Simulation summary

wurtzite GaN in P63mc, F on N's site next to F on N's site, in its lowest form at each charge by HSE06 hybrid DFT (remark: not checked against measurements) => lowest principal value of the elastic dipole tensor for q = +2, E_F = E_VBM (positive = expansive) 7.2 eV, middle of the three eigenvalues of the elastic dipole P, charge state q = +2, Fermi level pinned at the VBM, P > 0 for expansion 12.7 eV, elastic dipole tensor, max. principal value (q = +2, E_F at VBM, > 0 for expansion) 23.8 eV
C54 TiSi2, complex of a missing Ti atom and Ta substituting for Ti, in the most stable geometry along its diffusion pathway by RPBE (remark: a rival form or path lies close; not checked against measurements) => minimum principal component of the elastic dipole tensor (positive = expansive) -4.0 eV, second-largest principal component of the elastic dipole tensor (positive if the defect expands the lattice) -1.5 eV, highest principal component of the elastic dipole tensor, P_max (positive for expansion of the host) -1.2 eV
anatase TiO2, vanadium substituting for Ti, ground-state configuration in each charge state by r2SCAN meta-GGA (remark: the supercell may bias an open shell's anisotropy; not checked against measurements) => lowest principal value of the elastic dipole tensor for q = -1, E_F = E_VBM (positive = expansive) -1.6 eV, middle of the three eigenvalues of the elastic dipole P, charge state q = -1, Fermi level pinned at the VBM, P > 0 for expansion 1.4 eV, elastic dipole tensor, max. principal value (q = -1, E_F at VBM, > 0 for expansion) 5.2 eV
β-Si3N4 in P6_3/m, Os substituting for Si, ground-state configuration in each charge state by r2SCAN meta-GGA (remark: the supercell may bias an open shell's anisotropy; not checked against measurements) => lowest principal value of the elastic dipole tensor for q = -1, E_F = E_VBM (positive = expansive) 2.0 eV, middle of the three eigenvalues of the elastic dipole P, charge state q = -1, Fermi level pinned at the VBM, P > 0 for expansion 13.6 eV, elastic dipole tensor, max. principal value (q = -1, E_F at VBM, > 0 for expansion) 22.4 eV
HfO2 in Pca21, interstitial B, in the lowest form on its migration path by r2SCAN meta-GGA (remark: a rival form or path lies close; not checked against measurements) => lowest principal value of the elastic dipole tensor for q = -1, E_F = E_VBM (positive = expansive) -1.5 eV, middle of the three eigenvalues of the elastic dipole P, charge state q = -1, Fermi level pinned at the VBM, P > 0 for expansion 10.6 eV, elastic dipole tensor, max. principal value (q = -1, E_F at VBM, > 0 for expansion) 19.9 eV
4H-SiC, Hf substituting for Si, ground-state configuration in each charge state by DD-r²SCAN (remark: not checked against measurements) => minimum principal component of the elastic dipole tensor for q = 0 (positive = expansive) 10.9 eV, intermediate eigenvalue of the elastic dipole tensor in charge state 0 (positive for lattice expansion) 16.8 eV, largest principal value of the elastic dipole tensor in charge state 0 (positive for lattice expansion) 16.8 eV
ordered Hf0.5Zr0.5O2 in Pc, missing Zr atom, chemically ordered alloy, most stable configuration at every charge state by DD-r²SCAN (remark: not checked against measurements) => lowest principal value of the elastic dipole tensor for q = -4, E_F = E_VBM (positive = expansive) 4.4 eV, middle of the three eigenvalues of the elastic dipole P, charge state q = -4, Fermi level pinned at the VBM, P > 0 for expansion 19.1 eV, elastic dipole tensor, max. principal value (q = -4, E_F at VBM, > 0 for expansion) 20.3 eV
diamond cubic Si in Fd-3m, As on Si's site next to a vacancy of Si, in its lowest form at each charge by HSEsol => minimum principal component of the elastic dipole tensor for q = 0 (positive = expansive) -24.2 eV, intermediate eigenvalue of the elastic dipole tensor in charge state 0 (positive for lattice expansion) -7.0 eV, largest principal value of the elastic dipole tensor in charge state 0 (positive for lattice expansion) -0.8 eV
monoclinic ZrO2 in P21/c, S on O's site, in its lowest form at each charge by HSEsol (remark: the supercell may bias an open shell's anisotropy; not checked against measurements) => lowest principal value of the elastic dipole tensor for q = -1, E_F = E_VBM (positive = expansive) -0.1 eV, middle of the three eigenvalues of the elastic dipole P, charge state q = -1, Fermi level pinned at the VBM, P > 0 for expansion 10.0 eV, elastic dipole tensor, max. principal value (q = -1, E_F at VBM, > 0 for expansion) 20.6 eV
ZnTe in F-43m, interstitial H, in the lowest form on its migration path by DFT (PBEsol) (remark: a rival form or path lies close; not checked against measurements) => lowest principal value of the elastic dipole tensor for q = +1, E_F = E_VBM (positive = expansive) 5.0 eV, middle of the three eigenvalues of the elastic dipole P, charge state q = +1, Fermi level pinned at the VBM, P > 0 for expansion 5.0 eV, elastic dipole tensor, max. principal value (q = +1, E_F at VBM, > 0 for expansion) 6.5 eV
B20 CoSi, N substituting for Si by RPBE (remark: not checked against measurements) => minimum principal component of the elastic dipole tensor (positive = expansive) 1.0 eV, second-largest principal component of the elastic dipole tensor (positive if the defect expands the lattice) 1.0 eV, highest principal component of the elastic dipole tensor, P_max (positive for expansion of the host) 1.9 eV
alpha-quartz SiO2 in P3_221, Bi substituting for Si, ground-state configuration in each charge state by HSE06 hybrid DFT (remark: not checked against measurements) => lowest principal value of the elastic dipole tensor for q = +1, E_F = E_VBM (positive = expansive) -2.1 eV, middle of the three eigenvalues of the elastic dipole P, charge state q = +1, Fermi level pinned at the VBM, P > 0 for expansion 1.0 eV, elastic dipole tensor, max. principal value (q = +1, E_F at VBM, > 0 for expansion) 3.4 eV
hexagonal close-packed Ru, monovacancy, in the most stable geometry along its diffusion pathway by r2SCAN meta-GGA (remark: the same calculation in PBEsol missed its lab check) => minimum principal component of the elastic dipole tensor (positive = expansive) -9.0 eV, second-largest principal component of the elastic dipole tensor (positive if the defect expands the lattice) -8.6 eV, highest principal component of the elastic dipole tensor, P_max (positive for expansion of the host) -8.6 eV
HfSiO4 in I41/amd, F on O's site next to a vacancy of Si, in its lowest form at each charge by DD-r²SCAN (remark: not checked against measurements) => lowest principal value of the elastic dipole tensor for q = -3, E_F = E_VBM (positive = expansive) 11.3 eV, middle of the three eigenvalues of the elastic dipole P, charge state q = -3, Fermi level pinned at the VBM, P > 0 for expansion 13.2 eV, elastic dipole tensor, max. principal value (q = -3, E_F at VBM, > 0 for expansion) 20.7 eV
c-BN, Co interstitial, in the most stable geometry along its diffusion pathway by DFT (PBEsol) (remark: a rival form or path lies close; not checked against measurements) => minimum principal component of the elastic dipole tensor for q = 0 (positive = expansive) 17.3 eV, intermediate eigenvalue of the elastic dipole tensor in charge state 0 (positive for lattice expansion) 48.8 eV, largest principal value of the elastic dipole tensor in charge state 0 (positive for lattice expansion) 48.8 eV
sinoite (Si2N2O), La interstitial, in the most stable geometry along its diffusion pathway by HSE06 hybrid DFT (remark: not checked against measurements) => lowest principal value of the elastic dipole tensor for q = +3, E_F = E_VBM (positive = expansive) -1.0 eV, middle of the three eigenvalues of the elastic dipole P, charge state q = +3, Fermi level pinned at the VBM, P > 0 for expansion 2.5 eV, elastic dipole tensor, max. principal value (q = +3, E_F at VBM, > 0 for expansion) 12.7 eV